[DFT-r2SCAN] rhombohedral strontium monouranate (SrUO4) (space group No. 166), S replacing O (10-fold site), x_S = 6.25%: a-axis length = 4.184 Å, cell parameter along the c axis = 17.95 Å, ⟨d⟩ from the doped site to its 10 NNs = 2.895 Å, change in average atomic volume = 10.18 %
[DFT-r2SCAN] tetragonal iron disilicide, Cr replacing Fe, substituted fraction x = 1/8: a-axis length = 2.700 Å, cell parameter along the c axis = 5.104 Å, ⟨d⟩ from the doped site to its 8 NNs = 2.351 Å, change in average atomic volume = 1.423 %
[r²SCAN+D3(BJ)] monoclinic diarsenic trioxide (As2O3) (space group No. 5), Pb replacing As, substituted fraction x = 1/12: a-axis length = 8.450 Å, length of lattice vector b = 4.578 Å, cell parameter along the c axis = 5.268 Å, ⟨d⟩ from the doped site to its 3 NNs = 2.215 Å, change in average atomic volume = 2.710 %
[DFT-PBEsol] cubic TaIrCo4 (space group No. 216): a-axis length = 6.584 Å
[DFT-r2SCAN] tetragonal SnGe4C (space group No. 119): a-axis length = 3.845 Å, cell parameter along the c axis = 16.73 Å, ρ = 5.657 g cm⁻³, average nearest-neighbor distance ⟨d_NN⟩ = 2.323 Å, minimum pair distance r_min (H atoms omitted) = 2.187 Å
[DFT-r2SCAN] monoclinic ordered Sn0.4Si0.6 (space group No. 8), Sb replacing Sn (site 1 of 4), substituted fraction x = 1/12: a-axis length = 13.83 Å, length of lattice vector b = 4.177 Å, cell parameter along the c axis = 10.21 Å, ⟨d⟩ from the doped site to its 4 NNs = 2.637 Å, change in average atomic volume = -0.114 %
[DFT-r2SCAN] tetragonal PdSi3P4 (space group No. 121): a-axis length = 5.261 Å, cell parameter along the c axis = 10.52 Å
[DFT-r2SCAN] HfPtNiZn (space group F-43m), Ti substituting for Hf, 25% Ti: a-axis length = 6.176 Å, ⟨d⟩ from the doped site to its 8 NNs = 2.586 Å, change in average atomic volume = -2.189 %
[DFT-r2SCAN] Ca2SbAt (space group R-3m), Br substituting for At, 1 in 7: a-axis length = 4.656 Å, cell parameter along the c axis = 22.87 Å, ⟨d⟩ from the doped site to its 6 NNs = 3.455 Å, change in average atomic volume = -1.507 %
[DFT-r2SCAN] BaSrPt (space group P3m1): a-axis length = 4.481 Å, cell parameter along the c axis = 7.333 Å, ρ = 5.470 g cm⁻³, average nearest-neighbor distance ⟨d_NN⟩ = 3.057 Å, shortest interatomic distance = 3.038 Å
[DFT-r2SCAN] cubic copper(I) tetracyanoborate (CuBC4N4) (space group No. 215), Ti replacing Cu, substituted fraction x = 1/4: a-axis length = 5.420 Å, ⟨d⟩ from the doped site to its 4 NNs = 2.030 Å, change in average atomic volume = 1.950 %
[r²SCAN+D3(BJ)] monoclinic RhPoAt (space group No. 12): a-axis length = 14.29 Å, length of lattice vector b = 4.010 Å, cell parameter along the c axis = 7.168 Å, ρ = 9.712 g cm⁻³, average nearest-neighbor distance ⟨d_NN⟩ = 2.741 Å, conventional-cell β = 119.7 degrees